Relaxed structures from a DFT study of Mn on Mo's site beside an adatom of H in free-standing monolayer 2H-MoTe2

They can include metastable forms and reference structures, such as a clean host or a free molecule. Learned potentials proposed many of the starting structures, and made any amorphous part.

A slab (HMnMo35Te72, charge +1, net moment 3 μB), relaxed in HSE06:
109
Lattice="21.0747 0 0 -10.5374 18.2512 0 0 0 20" pbc="T T F"
Te -8.617 17.148 7.441
Te 3.538 2.034 7.517
Te 7.052 2.028 7.534
Te -0.017 2.159 7.513
Te -1.779 5.121 7.516
Te 1.767 5.133 7.5
Te 5.278 5.088 7.54
Te 3.521 8.132 7.549
Te -6.993 14.154 7.543
Te -5.181 17.209 7.504
Te -1.726 17.228 7.549
Te 10.544 2.03 7.559
Te 14.037 2.016 7.595
Te 17.53 2.004 7.624
Te 8.788 5.077 7.555
Te 12.292 5.069 7.571
Te 15.795 5.066 7.587
Te -3.525 8.118 7.565
Te -0.003 8.123 7.566
Te 7.031 8.121 7.556
Te 10.534 8.116 7.57
Te 14.041 8.112 7.566
Te -5.266 11.14 7.565
Te -1.75 11.152 7.559
Te 1.761 11.161 7.562
Te 5.266 11.156 7.574
Te 8.771 11.162 7.598
Te 12.284 11.152 7.575
Te -3.49 14.177 7.553
Te 0.014 14.189 7.564
Te 3.529 14.203 7.618
Te 7.01 14.199 7.606
Te 10.498 14.202 7.609
Te 1.755 17.233 7.576
Te 5.247 17.227 7.593
Te 8.84 17.297 7.917
Mn 0.471 0.174 9.188
Mo 5.286 3.043 9.309
Mo 8.784 3.044 9.339
Mo 1.796 3.135 9.289
Mo -1.826 3.163 9.346
Mo -0.006 6.066 9.332
Mo 3.506 6.099 9.328
Mo 7.026 6.091 9.338
Mo -1.766 9.13 9.35
Mo 1.765 9.132 9.346
Mo -3.506 12.158 9.349
Mo -8.737 15.15 9.341
Mo -5.249 15.206 9.33
Mo -1.745 15.204 9.346
Mo -6.926 18.216 9.283
Mo -3.485 18.247 9.327
Mo 10.535 0.004 9.354
Mo 12.28 3.042 9.365
Mo 15.778 3.046 9.389
Mo -3.501 6.093 9.359
Mo 10.535 6.086 9.353
Mo 14.041 6.095 9.362
Mo 5.273 9.121 9.352
Mo 8.776 9.12 9.363
Mo 12.293 9.125 9.361
Mo 15.797 9.121 9.358
Mo 3.509 12.147 9.372
Mo -7.018 12.155 9.357
Mo 0.002 12.162 9.355
Mo 6.995 12.163 9.387
Mo 10.545 12.165 9.382
Mo 1.74 15.213 9.373
Mo 5.283 15.227 9.421
Mo 3.487 18.233 9.391
Mo 17.365 0.005 9.486
Mo 8.716 15.076 9.477
Te -0.002 2.041 11.028
Te 3.52 2.02 11.064
Te 7.024 2.03 11.115
Te 10.518 2.033 11.145
Te 1.765 5.086 11.132
Te 5.267 5.064 11.109
Te 8.774 5.069 11.131
Te 12.282 5.076 11.149
Te -3.516 8.121 11.147
Te 0.003 8.107 11.118
Te 3.513 8.105 11.134
Te 7.022 8.099 11.145
Te 10.535 8.106 11.148
Te -5.26 11.147 11.145
Te -1.755 11.15 11.144
Te -6.982 14.182 11.142
Te -3.503 14.191 11.129
Te -8.704 17.225 11.09
Te -5.228 17.231 11.123
Te -1.756 17.234 11.134
Te 14.015 2.032 11.169
Te 17.548 2.095 11.19
Te -1.749 5.12 11.175
Te 15.796 5.096 11.152
Te 14.044 8.115 11.155
Te 1.745 11.141 11.152
Te 5.248 11.12 11.165
Te 8.777 11.136 11.157
Te 12.307 11.14 11.157
Te 6.958 14.115 11.246
Te -0.012 14.185 11.151
Te 3.486 14.177 11.16
Te 10.588 14.172 11.188
Te 1.712 17.233 11.167
Te 5.141 17.219 11.268
Te 8.65 17.18 11.252
H 7.737 16.627 12.559

A slab (HMnMo35Te72, charge +1, net moment 5 μB), relaxed in HSE06:
109
Lattice="21.0747 0 0 -10.5374 18.2512 0 0 0 20" pbc="T T F"
Te -0.018 2.216 7.443
Te -8.625 17.127 7.442
Te 3.539 2.043 7.477
Te 7.052 2.026 7.513
Te 10.548 2.029 7.535
Te -1.781 5.14 7.484
Te 5.281 5.094 7.512
Te 8.791 5.075 7.527
Te 12.295 5.066 7.549
Te 1.774 5.155 7.473
Te -3.525 8.123 7.542
Te -0.002 8.136 7.538
Te 3.522 8.142 7.52
Te 7.031 8.12 7.535
Te 10.535 8.114 7.549
Te 14.043 8.108 7.537
Te -5.265 11.137 7.542
Te -1.75 11.157 7.531
Te 1.761 11.168 7.541
Te -6.977 14.139 7.484
Te -3.493 14.182 7.538
Te 0.015 14.192 7.541
Te -5.185 17.21 7.473
Te -1.725 17.23 7.52
Te 14.042 2.011 7.569
Te 17.539 1.997 7.6
Te 15.798 5.063 7.563
Te 12.283 11.15 7.563
Te 5.266 11.157 7.556
Te 8.763 11.156 7.569
Te 3.532 14.207 7.598
Te 7.008 14.193 7.576
Te 10.499 14.191 7.6
Te 1.758 17.233 7.556
Te 5.258 17.223 7.575
Te 8.878 17.293 7.942
Mn 0.507 0.29 9.135
Mo 1.796 3.144 9.249
Mo -6.915 18.234 9.249
Mo 10.532 0.005 9.33
Mo 5.278 3.047 9.279
Mo 8.787 3.045 9.314
Mo 12.286 3.037 9.341
Mo -1.819 3.179 9.31
Mo -3.5 6.097 9.332
Mo -0.007 6.079 9.303
Mo 3.514 6.112 9.301
Mo 7.031 6.087 9.314
Mo 10.534 6.082 9.329
Mo 14.045 6.096 9.337
Mo -1.765 9.139 9.325
Mo 1.767 9.136 9.322
Mo 5.27 9.119 9.33
Mo 8.774 9.121 9.341
Mo 12.301 9.115 9.337
Mo 15.793 9.118 9.334
Mo -7.007 12.171 9.333
Mo -3.505 12.153 9.325
Mo -0.002 12.166 9.332
Mo -8.695 15.088 9.31
Mo -5.276 15.206 9.303
Mo -1.742 15.214 9.322
Mo -3.487 18.238 9.301
Mo 15.781 3.042 9.363
Mo 10.525 12.146 9.363
Mo 3.508 12.152 9.351
Mo 6.998 12.159 9.369
Mo 1.74 15.213 9.351
Mo 5.289 15.221 9.405
Mo 3.492 18.232 9.369
Mo 8.683 15.046 9.469
Mo 6.835 18.247 9.468
Te 3.513 2.028 11.035
Te 0.001 2.075 11.01
Te -8.738 17.215 11.011
Te 7.02 2.029 11.082
Te 10.52 2.033 11.12
Te 14.021 2.031 11.146
Te -1.747 5.129 11.146
Te 1.768 5.095 11.096
Te 5.267 5.065 11.083
Te 8.775 5.066 11.11
Te 12.286 5.073 11.122
Te 15.799 5.093 11.125
Te -3.515 8.124 11.121
Te 0.003 8.114 11.094
Te 3.512 8.11 11.114
Te 7.021 8.094 11.12
Te 10.537 8.103 11.122
Te 14.047 8.11 11.135
Te -5.259 11.145 11.121
Te 1.743 11.144 11.128
Te 5.245 11.116 11.143
Te 8.769 11.127 11.146
Te 12.31 11.136 11.126
Te -1.756 11.154 11.124
Te -6.969 14.174 11.146
Te -3.509 14.197 11.094
Te -0.014 14.188 11.129
Te 3.483 14.179 11.141
Te -5.24 17.235 11.096
Te -1.758 17.237 11.114
Te 1.712 17.235 11.143
Te 17.561 2.098 11.159
Te 6.947 14.099 11.249
Te 10.597 14.16 11.159
Te 5.146 17.218 11.249
Te 8.655 17.164 11.228
H 7.753 16.648 12.558

A slab (HMnMo35Te72, charge +1, net moment 3 μB), relaxed in HSE06:
109
Lattice="21.0747 0 0 -10.5374 18.2512 0 0 0 20" pbc="T T F"
Te -6.997 14.172 8.141
Te 6.993 14.181 8.148
Te 5.187 17.191 8.079
Te 3.517 2.036 8.181
Te 7.034 2.031 8.176
Te 10.542 2.032 8.167
Te 14.061 2.019 8.191
Te -1.755 5.148 8.193
Te 1.745 5.09 8.202
Te 5.263 5.074 8.191
Te 8.786 5.071 8.169
Te 12.31 5.065 8.196
Te 15.825 5.067 8.221
Te -3.522 8.122 8.205
Te 0.009 8.123 8.209
Te 3.518 8.11 8.176
Te 7.03 8.105 8.164
Te 10.54 8.104 8.167
Te 14.05 8.103 8.172
Te -5.265 11.149 8.162
Te 5.266 11.138 8.16
Te 8.778 11.147 8.167
Te 12.299 11.139 8.164
Te -1.755 11.152 8.171
Te 1.753 11.153 8.162
Te -3.505 14.19 8.169
Te -0.004 14.19 8.158
Te 3.499 14.178 8.171
Te 10.541 14.179 8.156
Te -8.716 17.204 8.179
Te -5.237 17.229 8.154
Te -1.75 17.236 8.16
Te 1.744 17.239 8.182
Te 17.617 2.022 8.338
Te -0.052 2.057 8.346
Te 8.749 17.242 8.266
Mo 7.009 12.165 9.95
Mo 10.546 12.159 9.948
Mo -8.739 15.143 9.95
Mo 3.588 0 9.966
Mo 10.521 0.009 9.958
Mo 5.277 3.034 9.969
Mo 8.791 3.046 9.96
Mo 12.292 3.02 9.972
Mo 1.834 3.097 10.008
Mo 15.757 3.051 10.014
Mo -3.496 6.112 10.024
Mo -0.005 6.105 10.023
Mo 3.503 6.099 9.984
Mo 7.034 6.087 9.961
Mo 10.536 6.084 9.962
Mo 14.066 6.1 9.986
Mo -1.759 9.15 9.981
Mo 1.78 9.147 9.969
Mo 5.279 9.119 9.958
Mo 8.782 9.12 9.953
Mo 12.296 9.117 9.958
Mo 15.781 9.143 9.969
Mo 3.51 12.148 9.951
Mo -7.015 12.164 9.951
Mo -3.512 12.162 9.957
Mo -0.001 12.17 9.957
Mo 8.753 15.112 9.955
Mo -5.269 15.205 9.952
Mo -1.749 15.21 9.953
Mo 1.74 15.196 9.954
Mo 5.251 15.217 9.955
Mn -10.41 18.139 9.97
Mo 6.795 18.095 9.98
Mo -3.498 18.242 9.957
Mo 3.523 18.224 9.971
Mo -1.763 3.292 10.117
Te 17.509 1.933 11.733
Te 0.056 1.957 11.706
Te 7.044 2.023 11.747
Te 12.289 5.066 11.749
Te 7.035 8.112 11.75
Te 10.535 8.112 11.747
Te 5.27 11.146 11.744
Te 12.296 11.148 11.739
Te 8.779 11.151 11.732
Te -3.506 14.195 11.737
Te -0.005 14.194 11.75
Te 3.498 14.174 11.734
Te 10.544 14.173 11.744
Te -8.704 17.178 11.745
Te 1.732 17.227 11.74
Te 8.754 17.215 11.671
Te 3.558 2.016 11.781
Te 10.53 2.025 11.759
Te 14.018 2 11.78
Te 1.78 5.1 11.81
Te 5.284 5.073 11.75
Te 8.786 5.07 11.752
Te 15.79 5.081 11.797
Te 3.533 8.13 11.762
Te 14.035 8.125 11.768
Te -3.546 8.188 11.775
Te 0.032 8.188 11.772
Te -5.274 11.17 11.753
Te -1.755 11.18 11.759
Te 1.76 11.173 11.754
Te -6.998 14.171 11.759
Te 6.993 14.174 11.757
Te -5.228 17.218 11.762
Te -1.751 17.231 11.751
H -1.781 3.434 11.858
Te -1.756 5.38 11.921
Te 5.172 17.161 11.857

A slab (HMnMo35Te72, net moment 4 μB), relaxed in HSE06:
109
Lattice="21.0747 0 0 -10.5374 18.2512 0 0 0 20" pbc="T T F"
Te -8.628 17.148 7.443
Te 3.541 2.038 7.499
Te 7.054 2.029 7.524
Te 10.549 2.032 7.549
Te -0.007 2.178 7.487
Te -1.776 5.124 7.501
Te 1.77 5.143 7.488
Te 5.279 5.094 7.528
Te 8.791 5.082 7.543
Te 3.517 8.135 7.533
Te 7.03 8.126 7.547
Te -1.751 11.15 7.544
Te -6.969 14.148 7.499
Te -3.485 14.177 7.545
Te -5.185 17.208 7.493
Te -1.724 17.229 7.535
Te 14.044 2.012 7.582
Te 17.545 1.99 7.622
Te 12.296 5.072 7.563
Te 15.8 5.06 7.578
Te -3.522 8.116 7.554
Te -0.004 8.126 7.551
Te 10.536 8.128 7.566
Te 14.044 8.113 7.554
Te -5.264 11.138 7.559
Te 1.754 11.159 7.551
Te 5.254 11.15 7.564
Te 8.762 11.174 7.593
Te 12.287 11.163 7.57
Te 0.012 14.186 7.551
Te 3.517 14.197 7.605
Te 6.98 14.185 7.578
Te 10.496 14.215 7.638
Te 1.758 17.232 7.57
Te 5.251 17.217 7.584
Te 8.876 17.284 7.932
Mn 0.504 0.227 9.173
Mo 10.534 0.006 9.341
Mo 5.285 3.049 9.292
Mo 8.788 3.049 9.325
Mo 1.802 3.141 9.269
Mo -1.807 3.169 9.331
Mo -3.495 6.091 9.346
Mo -0.007 6.073 9.318
Mo 3.507 6.109 9.314
Mo 7.029 6.094 9.326
Mo 10.537 6.089 9.342
Mo -1.764 9.132 9.337
Mo 1.762 9.129 9.333
Mo 5.262 9.116 9.341
Mo 15.801 9.114 9.346
Mo -7.005 12.17 9.346
Mo -3.498 12.153 9.337
Mo -0.004 12.16 9.343
Mo -8.654 15.124 9.329
Mo -5.247 15.201 9.317
Mo -1.739 15.206 9.332
Mo -6.917 18.231 9.267
Mo -3.481 18.243 9.312
Mo 12.288 3.04 9.353
Mo 15.78 3.04 9.377
Mo 14.047 6.097 9.351
Mo 8.768 9.127 9.353
Mo 12.305 9.13 9.35
Mo 3.496 12.142 9.361
Mo 10.545 12.148 9.375
Mo 6.967 12.161 9.379
Mo 1.733 15.207 9.361
Mo 5.26 15.216 9.412
Mo 3.493 18.234 9.38
Mo 8.633 15.049 9.473
Mo 6.836 18.229 9.474
Te 3.522 2.025 11.047
Te 0.009 2.058 11.023
Te 7.024 2.031 11.095
Te 10.521 2.035 11.129
Te 1.767 5.09 11.113
Te 5.267 5.067 11.093
Te 8.775 5.073 11.118
Te 12.286 5.078 11.133
Te 15.802 5.09 11.137
Te -3.512 8.119 11.133
Te 0.002 8.107 11.106
Te 3.507 8.106 11.125
Te 7.018 8.102 11.132
Te 10.536 8.116 11.13
Te 14.048 8.115 11.145
Te -5.256 11.146 11.128
Te -1.756 11.147 11.134
Te 1.736 11.137 11.14
Te 8.767 11.147 11.146
Te 12.313 11.15 11.145
Te -3.499 14.192 11.111
Te -0.016 14.182 11.139
Te 10.591 14.187 11.145
Te -8.716 17.233 11.065
Te -5.233 17.233 11.104
Te -1.756 17.235 11.121
Te 1.713 17.233 11.15
Te 14.022 2.03 11.158
Te 17.565 2.084 11.165
Te -1.744 5.121 11.161
Te 5.232 11.111 11.155
Te -6.958 14.18 11.162
Te 3.47 14.17 11.152
Te 8.666 17.157 11.226
Te 6.918 14.096 11.261
Te 5.146 17.21 11.257
H 7.76 16.643 12.557

A slab (HMnMo35Te72, net moment 6 μB), relaxed in HSE06:
109
Lattice="21.0747 0 0 -10.5374 18.2512 0 0 0 20" pbc="T T F"
Te -0.013 2.22 7.428
Te -6.943 14.126 7.449
Te 3.553 2.047 7.465
Te 7.055 2.03 7.514
Te 10.549 2.031 7.537
Te -1.78 5.141 7.482
Te 1.775 5.142 7.486
Te 5.285 5.098 7.514
Te 8.794 5.083 7.526
Te -3.522 8.116 7.543
Te -0.002 8.131 7.536
Te 3.518 8.138 7.516
Te 7.032 8.128 7.535
Te 14.043 8.111 7.538
Te -1.75 11.148 7.528
Te 1.753 11.158 7.539
Te -3.48 14.176 7.532
Te 0.01 14.184 7.539
Te 6.954 14.177 7.544
Te -8.633 17.141 7.456
Te -5.189 17.208 7.486
Te -1.726 17.228 7.516
Te 14.047 2.008 7.568
Te 17.557 1.981 7.623
Te 12.297 5.07 7.552
Te 15.8 5.058 7.565
Te 10.536 8.131 7.558
Te -5.261 11.132 7.55
Te 5.255 11.15 7.56
Te 8.763 11.181 7.577
Te 12.286 11.167 7.558
Te 3.506 14.194 7.593
Te 1.75 17.231 7.557
Te 5.233 17.205 7.571
Te 10.492 14.248 7.665
Te 8.863 17.269 7.958
Mn 0.499 0.314 9.143
Mo 3.622 0.016 9.25
Mo 10.526 0.003 9.328
Mo 12.291 3.037 9.34
Mo 1.82 3.119 9.251
Mo 5.281 3.052 9.278
Mo 8.791 3.054 9.311
Mo -1.778 3.187 9.309
Mo -3.497 6.09 9.333
Mo -0.014 6.083 9.303
Mo 3.517 6.118 9.3
Mo 7.037 6.094 9.312
Mo 10.536 6.088 9.329
Mo 14.047 6.098 9.338
Mo -1.762 9.134 9.325
Mo 1.765 9.129 9.321
Mo 5.262 9.11 9.329
Mo 8.765 9.137 9.341
Mo 12.311 9.133 9.338
Mo 15.798 9.107 9.334
Mo -7.004 12.178 9.332
Mo -3.493 12.151 9.324
Mo -0.007 12.157 9.331
Mo -8.572 15.109 9.308
Mo -5.255 15.182 9.301
Mo -1.738 15.21 9.319
Mo 1.727 15.206 9.35
Mo -3.477 18.237 9.297
Mo 15.78 3.04 9.363
Mo 3.491 12.144 9.351
Mo 10.541 12.143 9.364
Mo 6.975 12.169 9.371
Mo 5.25 15.201 9.406
Mo 3.483 18.231 9.369
Mo 8.556 15.034 9.468
Mo 6.808 18.205 9.467
Te 3.53 2.032 11.049
Te 0.007 2.086 11.029
Te -8.738 17.229 11.004
Te 7.024 2.03 11.076
Te 10.521 2.034 11.115
Te 14.024 2.028 11.146
Te 17.58 2.081 11.135
Te -1.745 5.13 11.149
Te 1.772 5.086 11.083
Te 5.272 5.07 11.079
Te 8.778 5.073 11.108
Te 12.287 5.076 11.119
Te 15.801 5.086 11.125
Te -3.512 8.118 11.12
Te 0.004 8.11 11.095
Te 3.508 8.106 11.116
Te 7.021 8.102 11.119
Te 10.537 8.119 11.114
Te 14.048 8.113 11.136
Te -5.255 11.141 11.112
Te -1.756 11.146 11.125
Te 1.734 11.135 11.128
Te 5.232 11.107 11.139
Te 8.769 11.151 11.141
Te 12.314 11.154 11.133
Te -3.495 14.192 11.096
Te -0.021 14.18 11.127
Te 3.456 14.166 11.145
Te 10.591 14.222 11.097
Te -5.239 17.233 11.079
Te -1.759 17.235 11.112
Te 1.703 17.233 11.139
Te -6.936 14.163 11.179
Te 8.635 17.146 11.224
Te 6.89 14.081 11.282
Te 5.123 17.202 11.253
H 7.742 16.654 12.572

A slab (HMnMo35Te72, net moment 4 μB), relaxed in HSE06:
109
Lattice="21.0747 0 0 -10.5374 18.2512 0 0 0 20" pbc="T T F"
Te -6.985 14.174 8.138
Te 6.978 14.172 8.139
Te -5.217 17.211 8.13
Te 5.191 17.193 8.086
Te 3.505 2.031 8.222
Te 7.03 2.025 8.178
Te 10.543 2.032 8.168
Te 14.064 2.02 8.194
Te -1.743 5.142 8.198
Te 1.743 5.124 8.176
Te 5.253 5.079 8.196
Te 8.78 5.07 8.176
Te 12.31 5.066 8.198
Te 15.829 5.064 8.222
Te -3.517 8.117 8.208
Te 0.009 8.131 8.209
Te 3.517 8.12 8.18
Te 7.026 8.108 8.165
Te 10.539 8.108 8.17
Te 14.051 8.103 8.174
Te -5.261 11.146 8.163
Te 5.261 11.14 8.158
Te 12.302 11.145 8.166
Te -1.75 11.151 8.17
Te 1.752 11.156 8.162
Te 8.774 11.152 8.169
Te -3.494 14.183 8.169
Te 0 14.189 8.156
Te 3.495 14.179 8.17
Te 10.538 14.189 8.172
Te -8.703 17.204 8.167
Te -1.744 17.235 8.166
Te 1.748 17.238 8.183
Te 17.625 2.019 8.342
Te 8.742 17.223 8.261
Te -0.028 2.035 8.37
Mo -7.005 12.165 9.949
Mo 6.995 12.165 9.949
Mo 10.545 12.154 9.947
Mo -8.713 15.133 9.949
Mo 10.531 0.01 9.959
Mo 5.293 3.046 9.971
Mo 8.792 3.038 9.961
Mo 12.293 3.02 9.972
Mo 15.761 3.051 10.014
Mo 1.814 3.19 10.014
Mo -3.492 6.105 10.023
Mo -0.001 6.119 10.024
Mo 3.488 6.115 9.987
Mo 7.025 6.094 9.963
Mo 10.536 6.085 9.962
Mo 14.068 6.097 9.985
Mo 5.278 9.127 9.959
Mo 8.777 9.122 9.953
Mo 12.298 9.119 9.957
Mo 15.786 9.139 9.969
Mo -1.756 9.153 9.981
Mo 1.778 9.156 9.971
Mo 3.507 12.15 9.952
Mo -3.504 12.155 9.956
Mo 0.001 12.172 9.957
Mo 8.713 15.105 9.954
Mo -5.249 15.202 9.951
Mo -1.738 15.204 9.953
Mo 1.74 15.195 9.954
Mo 5.241 15.215 9.955
Mn -10.414 18.063 9.965
Mo 6.808 18.094 9.982
Mo -6.891 18.197 9.966
Mo -3.499 18.229 9.958
Mo 3.525 18.225 9.972
Mo -1.748 3.283 10.12
Te 0.081 1.926 11.679
Te 17.521 1.933 11.73
Te 3.548 2.011 11.747
Te 7.041 2.017 11.747
Te 5.274 5.078 11.75
Te 8.78 5.069 11.747
Te 12.289 5.067 11.748
Te 10.534 8.116 11.744
Te 5.265 11.148 11.746
Te 8.776 11.157 11.728
Te 12.298 11.155 11.735
Te -3.496 14.188 11.736
Te 3.494 14.175 11.735
Te 10.541 14.181 11.726
Te -1.745 17.229 11.746
Te 1.737 17.226 11.74
Te 8.748 17.194 11.674
Te 10.531 2.025 11.759
Te 14.021 2.001 11.779
Te 1.777 5.138 11.844
Te 15.793 5.079 11.796
Te 3.532 8.142 11.764
Te 7.033 8.116 11.75
Te 14.037 8.125 11.765
Te -3.541 8.182 11.773
Te 0.031 8.195 11.774
Te -5.269 11.167 11.751
Te -1.752 11.179 11.76
Te 1.76 11.178 11.756
Te -6.986 14.173 11.76
Te -0.001 14.193 11.752
Te 6.979 14.165 11.764
Te -8.693 17.177 11.755
Te -5.209 17.199 11.786
H -1.704 3.407 11.855
Te -1.748 5.37 11.914
Te 5.176 17.162 11.852

A slab (HMnMo35Te72), relaxed in HSE06:
109
Lattice="21.0747 0 0 -10.5374 18.2512 0 0 0 20" pbc="T T F"
Te 0.014 2.184 7.449
Te 3.525 2.034 7.54
Te 7.049 2.03 7.523
Te 10.551 2.035 7.544
Te -1.771 5.104 7.535
Te 5.281 5.094 7.523
Te 8.79 5.082 7.548
Te 1.772 5.163 7.476
Te -3.519 8.111 7.549
Te -0.005 8.131 7.543
Te 3.517 8.134 7.542
Te 7.031 8.126 7.544
Te -1.748 11.147 7.545
Te 1.755 11.157 7.548
Te -6.943 14.145 7.475
Te -3.472 14.172 7.538
Te 0.014 14.184 7.546
Te 6.952 14.171 7.548
Te -8.639 17.171 7.479
Te -5.17 17.197 7.474
Te -1.722 17.232 7.542
Te 14.051 2.017 7.587
Te 17.545 1.975 7.602
Te 12.296 5.075 7.556
Te 15.801 5.062 7.565
Te 10.536 8.133 7.566
Te 14.045 8.113 7.555
Te -5.263 11.136 7.558
Te 5.255 11.149 7.569
Te 8.762 11.178 7.589
Te 12.285 11.173 7.565
Te 3.505 14.194 7.602
Te 1.757 17.232 7.56
Te 5.249 17.211 7.597
Te 10.491 14.246 7.671
Te 8.842 17.241 7.905
Mn 0.402 0.262 9.182
Mo 10.546 0.011 9.338
Mo 8.79 3.04 9.325
Mo 12.285 3.05 9.349
Mo -1.785 3.097 9.329
Mo 5.299 3.064 9.297
Mo 1.754 3.188 9.278
Mo -3.516 6.092 9.344
Mo 0.015 6.097 9.319
Mo 3.511 6.098 9.316
Mo 7.023 6.098 9.327
Mo 10.543 6.093 9.34
Mo 14.048 6.089 9.347
Mo -1.762 9.125 9.336
Mo 1.752 9.133 9.334
Mo 5.27 9.114 9.342
Mo 12.307 9.139 9.348
Mo 15.807 9.111 9.343
Mo -7.006 12.179 9.341
Mo -3.496 12.154 9.334
Mo 0.001 12.161 9.342
Mo -8.591 15.127 9.321
Mo -5.226 15.196 9.314
Mo -1.733 15.199 9.33
Mo -6.878 18.184 9.277
Mo -3.492 18.244 9.312
Mo 15.805 3.05 9.369
Mo 8.764 9.132 9.353
Mo 3.492 12.142 9.361
Mo 10.538 12.143 9.373
Mo 6.973 12.169 9.381
Mo 1.727 15.211 9.359
Mo 5.252 15.198 9.411
Mo 3.486 18.227 9.375
Mo 8.549 15.032 9.474
Mo 6.864 18.244 9.462
Te 3.51 2.022 11.022
Te -8.723 17.238 11.038
Te 7.024 2.03 11.099
Te 10.527 2.037 11.13
Te 14.031 2.035 11.142
Te 0.033 2.077 11.065
Te -1.743 5.101 11.127
Te 1.769 5.116 11.134
Te 5.27 5.069 11.103
Te 8.777 5.073 11.112
Te 12.288 5.08 11.134
Te 15.801 5.088 11.141
Te -3.511 8.114 11.134
Te -0.002 8.115 11.116
Te 3.508 8.107 11.118
Te 7.022 8.103 11.136
Te 10.539 8.121 11.127
Te 14.05 8.115 11.137
Te -5.257 11.145 11.121
Te -1.755 11.145 11.129
Te 1.736 11.137 11.142
Te 8.769 11.151 11.149
Te 12.312 11.161 11.143
Te -3.486 14.186 11.113
Te -0.014 14.181 11.141
Te 10.586 14.223 11.107
Te -5.209 17.215 11.128
Te -1.75 17.237 11.111
Te 17.564 2.067 11.17
Te 5.233 11.11 11.152
Te -6.935 14.175 11.174
Te 3.458 14.17 11.152
Te 8.647 17.142 11.239
Te 1.715 17.234 11.153
Te 5.15 17.211 11.232
Te 6.888 14.083 11.294
H 7.704 16.645 12.551

A slab (HMnMo35Te72, charge -1, net moment 3 μB), relaxed in r2SCAN+rVV10:
109
Lattice="21.2375 0 0 -10.6187 18.3922 0 0 0 20" pbc="T T F"
Te 3.545 2.046 7.507
Te 7.099 2.038 7.508
Te 10.633 2.041 7.533
Te 0.001 2.175 7.459
Te 5.314 5.128 7.508
Te 8.858 5.114 7.532
Te 12.397 5.105 7.547
Te -1.782 5.151 7.508
Te 1.78 5.189 7.466
Te -3.546 8.181 7.54
Te -0.004 8.198 7.531
Te 3.544 8.201 7.524
Te 7.084 8.187 7.533
Te 10.62 8.183 7.547
Te 14.157 8.173 7.546
Te -5.307 11.23 7.539
Te -1.766 11.241 7.533
Te 5.3 11.246 7.546
Te 1.769 11.252 7.534
Te -7.048 14.273 7.508
Te -3.521 14.289 7.531
Te 0.011 14.298 7.534
Te -8.734 17.305 7.459
Te -5.234 17.339 7.466
Te -1.744 17.36 7.524
Te 1.771 17.359 7.546
Te 14.166 2.023 7.578
Te 17.686 1.998 7.597
Te 15.932 5.096 7.56
Te 12.38 11.249 7.56
Te 8.835 11.256 7.577
Te 3.55 14.311 7.588
Te 7.063 14.31 7.578
Te 10.574 14.317 7.596
Te 5.305 17.353 7.578
Te 8.986 17.449 7.923
Mn 0.479 0.276 9.159
Mo 5.327 3.075 9.283
Mo 8.854 3.059 9.315
Mo 12.381 3.062 9.343
Mo -1.812 3.158 9.325
Mo 1.779 3.186 9.262
Mo -3.528 6.148 9.339
Mo 0.013 6.144 9.309
Mo 7.077 6.137 9.315
Mo 10.623 6.133 9.332
Mo 14.161 6.134 9.342
Mo 3.534 6.152 9.303
Mo -5.308 9.196 9.338
Mo -1.775 9.206 9.329
Mo 1.77 9.211 9.324
Mo 5.308 9.197 9.33
Mo 8.843 9.191 9.343
Mo 12.393 9.196 9.342
Mo -7.057 12.262 9.338
Mo -3.533 12.25 9.329
Mo -0.002 12.26 9.333
Mo -8.791 15.244 9.324
Mo -5.291 15.331 9.309
Mo -1.756 15.319 9.324
Mo -6.969 18.338 9.262
Mo -3.524 18.376 9.303
Mo 0 18.39 9.331
Mo 15.925 3.068 9.367
Mo 3.527 12.241 9.35
Mo 7.032 12.256 9.368
Mo 10.62 12.258 9.367
Mo 1.746 15.325 9.35
Mo 5.311 15.327 9.4
Mo 3.512 18.353 9.368
Mo 8.764 15.193 9.462
Mo 6.92 18.384 9.463
Te 3.529 2.037 11.025
Te 0.026 2.056 11.028
Te -8.825 17.387 11.028
Te 7.07 2.041 11.091
Te 10.605 2.043 11.125
Te 14.143 2.038 11.142
Te -1.75 5.149 11.14
Te 1.779 5.137 11.117
Te 5.303 5.102 11.091
Te 8.842 5.104 11.109
Te 12.387 5.11 11.131
Te 15.933 5.125 11.138
Te -3.536 8.184 11.133
Te 0.002 8.18 11.11
Te 3.535 8.172 11.113
Te 7.072 8.162 11.125
Te 10.619 8.172 11.131
Te 14.161 8.175 11.136
Te -5.299 11.237 11.133
Te -1.77 11.239 11.129
Te 1.753 11.231 11.137
Te 8.837 11.229 11.142
Te 12.405 11.235 11.138
Te -7.035 14.302 11.139
Te -3.533 14.304 11.109
Te -0.016 14.294 11.137
Te 3.505 14.285 11.146
Te -5.28 17.364 11.117
Te -1.774 17.367 11.114
Te 17.708 2.091 11.17
Te 5.28 11.207 11.151
Te 7.004 14.222 11.237
Te 10.666 14.289 11.17
Te 5.2 17.345 11.238
Te 8.76 17.318 11.231
Te 1.728 17.36 11.151
H 7.823 16.776 12.541
